NbS in P4/nmm, #129 by LAK (remark: doubtful: it relaxed to a cell whose proportions differ from the given one's by over 8%) -> electronic density of states near the Fermi level (within about 0.2 eV) 0.719 states/eV per atom, average band velocity magnitude at E_F 4.226 10⁵ m/s